DFT results

Hf$_3$TiS$_4$Se$_4$ in #156, neutral selenium monovacancy (site 1 of 4), 48-atom cell, from the pure elements / DFT (PBE) (remark: doubtful: it includes the strain energy of another functional's geometry) / formation energy 3.32 eV